Q: What does RPBE on r²SCAN geometries give for dissolved Ni in Ru2Al3 (space group I4/mmm) (rich limits set by the pure elements or spontaneous vacancies, ignoring other compounds) (remark: the same calculation in r2SCAN missed its lab check; this route is in doubt)?
A: The activation energy for Ru-vacancy-mediated diffusion at equilibrium under Ru-rich conditions, referenced to the most stable site is 5.16 eV, the Ru-rich equilibrium activation enthalpy of diffusion via V_Al, with its most stable site as the zero of energy is 2.60 eV, the Al-rich equilibrium activation enthalpy of diffusion via V_Ru, with its most stable site as the zero of energy is 3.48 eV and the activation energy for Al-vacancy-mediated diffusion at equilibrium under Al-rich conditions, referenced to the most stable site is 6.53 eV.